First-principles data

We ran PBEsol on a (001) film of Ba3Sr (about 14 Å thick ({110} on the underlying cubic axes), with Hg for the outermost Ba) and found that its work function φ is 2.75 eV.
When As replacing Ge in La<sub>4</sub>GeTe<sub>3</sub> (Cmmm) (substitution level 1/4) is calculated with rMS-RPBEl (remark: doubtful: it includes the strain energy of another functional's geometry), the energy of substitution is -1.24 eV.
We ran PET-OMat-S (machine-learned potential) on Sb substituting for Mn in MnNi3S4 (P-43m) (1 in 4) and found that its energy of substitution is 4.50 eV.
We ran r2SCAN+rVV10 on Au replacing Co in cobalt(II) telluride (P4/nmm) (substitution level 1/16) and found that its density of states within about 0.4 eV of the Fermi energy is 0.837 states/eV per atom.
When the (001) surface plane of La<sub>3</sub>GeS<sub>2</sub> (Immm) (film 12.5 angstroms in thickness) is calculated with HSE06 (remark: doubtful: it includes the strain energy of another functional's geometry), the E<sub>surf</sub> is 0.81 J m-2.
We ran HSE12s on the (110) surface plane of ScAuAg (P4/mmm) (film 9.9 angstroms in thickness) and found that its calculated band gap E<sub>g</sub> is 0.00 eV.
When the (110) surface plane of CoCu<sub>3</sub>Al (I4mm) (film 5.6 angstroms in thickness) is calculated with PBEsol, the magnetization M is 0.34 Bohr magnetons per atom.
When a neutral S interstitial in Sc<sub>2</sub>ZrS<sub>3</sub> (P6<sub>3</sub>/mmc) (36-atom supercell) is calculated with OFR2, the density of states within about 0.4 eV of the Fermi energy is 0.495 states/eV per atom.
When Sn replacing In (4-fold site) in ScIn<sub>2</sub>S<sub>4</sub> (Imma) (substitution level 1/8) is calculated with AM05, the density of states within about 0.4 eV of the Fermi energy is 0.323 states/eV per atom.
When the (11-20) surface plane of LaHfAu<sub>2</sub>Ga<sub>2</sub> (P-6m2) (film 6.7 angstroms in thickness) is calculated with r²SCAN, the density of states within about 0.2 eV of the Fermi energy is 0.711 states/eV per atom.
We ran r²SCAN on Ca<sub>5</sub>Bi<sub>3</sub> (P6<sub>3</sub>/mcm) and found that its a is 9.210 Å and its lattice parameter c is 7.107 Å.
When Pb substituting for Ag (next to 4 Ag, 5 Co and 3 Cu) in Co2Ag2Cu3 (Cm) (1 in 10) is calculated with PET-OMat-S (machine-learned potential), the energy of substitution is 0.50 eV.